H interstitial in 3:1:2 (In:Al:Zn) amorphous In-Al-Zn oxide, E<sub>F</sub> at the CBM, referenced to ½H<sub>2</sub> / DD-PBE0 (remark: a learned potential made the glass; the activation energy is too high, to judge by measurements on In-Ga-Zn oxides) / standard deviation among samples of the sum E<sub>f</sub>(most stable site) + long-range E<sub>m</sub>, charge +1: 0.07 eV
H interstitial in amorphous Ga-Zn-O (Ga:Zn = 1:2), E<sub>F</sub> at the CBM, referenced to ½H<sub>2</sub> / r²SCAN (remark: a learned potential made the glass; the activation energy is too high, to judge by measurements) / standard deviation among samples of the sum E<sub>f</sub>(most stable site) + long-range E<sub>m</sub>, charge +1: 0.10 eV
H interstitial in amorphous In-Sn-O (In:Sn = 9:1), E<sub>F</sub> at the CBM, referenced to ½H<sub>2</sub> / DD-PBE0 (remark: a learned potential made the glass; the activation energy is too high, to judge by measurements on In-Ga-Zn oxides) / standard deviation among samples of the sum E<sub>f</sub>(most stable site) + long-range E<sub>m</sub>, charge +1: 0.12 eV
H interstitial in amorphous In-Zn-O (In:Zn = 1:1), E<sub>F</sub> at the CBM, referenced to ½H<sub>2</sub> / HISS (remark: a learned potential made the glass; the activation energy is too high, to judge by measurements) / standard deviation among samples of the sum E<sub>f</sub>(most stable site) + long-range E<sub>m</sub>, charge +1: 0.11 eV